Calculated properties

Within DFT-r2SCAN, interstitial Si near the interface of SiO2 on Si(001) (model 3) (1.0 Å into the amorphous SiO2 from interface 1, bonded to 3 O at charge +2, bonded to 1 H + 3 Si at charge 0) (remark: one site in one model; one charge is only metastable; includes a wider rearrangement of the stack; the defect moves or rebonds away from this site; the same calculation in HSE06 missed its lab check) is found to have a +2/0 trap level above the silicon valence band edge of -0.96 eV and a +1/0 trap level above the silicon valence band edge of -1.35 eV.